First-principles data

r²SCAN predicts that C on O's site with added H near the interface of amorphous HfO2 on amorphous InGa3Zn2O8 (6.8 Å into the amorphous InGa3Zn2O8 from interface 2) (remark: one site in one model; includes a wider rearrangement of the stack; an unsure charge correction; not checked against measurements) has an E_bind of H (isolated-atom reference, positive = stable against loss of the atom), same charge +3 with and without the atom of 3.96 eV.

r²SCAN predicts that F on N's site with added H near the interface of Al2O3 on GaN(0001) (0.4 Å into the GaN from interface 1, the Ga face, (0001), of GaN against Al2O3) (remark: one site in one model; includes a wider rearrangement of the stack; not checked against measurements) has an E_bind of H (isolated-atom reference, positive = stable against loss of the atom), same charge 0 with and without the atom of 1.35 eV, an E_bind of H (isolated-atom reference, positive = stable against loss of the atom), same charge -1 with and without the atom of 2.34 eV and an E_bind(H) (isolated-atom reference, exothermic positive, E_F = E_CBM of GaN) of 1.85 eV.